DFT results

* InTe (indium monotelluride) (F-43m): r2SCAN+rVV10 least plasma energy over polarisations 3.20 eV, share of sunlight that a flat surface absorbs 69 %, plasmonic quality −ε1/ε2 at 633 nm 0.00, reflectance at 633 nm 23 %, transmittance of daylight through a film 10 nm thick 63 %, contrast of the reflectance between polarisations at 633 nm 0 points